Simulation summary

Compound	Symmetry	System	Method	Electronic permittivity, as AMSET was given it
AgBeAuSiTe4	I-4	temperature: 600, bands: hse06, carriers: electrons, doping: 19	perturbation theory (r²SCAN)	11.0
AuAlGeTe4	I-4	temperature: 600, bands: hse06, carriers: holes, doping: 19	perturbation theory (r²SCAN)	11.9
CuAu2TaTe4	P-42m	temperature: 600, bands: hse06, carriers: holes, doping: 19	perturbation theory (r²SCAN)	9.0
tetragonal TlInTe2	I4/mcm	temperature: 600, bands: hse06, carriers: electrons, doping: 19	perturbation theory (r²SCAN)	11.2
CsInSb4	Pnma	temperature: 600, bands: hse06, carriers: electrons, doping: 19	perturbation theory (r²SCAN)	10.2
Ca6PbN2Se	Fm-3m	temperature: 600, bands: hse06, carriers: holes, doping: 19	perturbation theory (r²SCAN)	10.0
KBaBiUO7	Ama2	-	perturbation theory (r²SCAN)	4.9
copper tantalum telluride	Fmm2	-	perturbation theory (r²SCAN)	9.5
InGeAsSe	R3m	temperature: 300, bands: hse06, carriers: electrons, doping: 19	perturbation theory (r²SCAN)	9.7
indium sesquiselenide	C2	temperature: 600, bands: hse06, carriers: electrons, doping: 19	perturbation theory (r²SCAN)	8.7
LuCu2InTe4	I-4	temperature: 600, bands: hse06, carriers: holes, doping: 19	perturbation theory (r²SCAN)	9.3
6H-gallium monophosphide	-	temperature: 300, bands: hse06, carriers: holes, doping: 19	perturbation theory (r²SCAN)	9.3
Ag2InGaTe3Se	P1	temperature: 900, bands: hse06, carriers: holes, doping: 19	perturbation theory (r²SCAN)	9.5
Cu3AsS3	R3c	temperature: 600, bands: hse06, carriers: electrons, doping: 19	perturbation theory (r²SCAN)	9.9
RaPo	Fm-3m	temperature: 600, bands: hse06, carriers: electrons, doping: 19	perturbation theory (r²SCAN)	5.9
Ag3TaTe4	P-43m	temperature: 600, bands: hse06, carriers: electrons, doping: 19	perturbation theory (r²SCAN)	6.7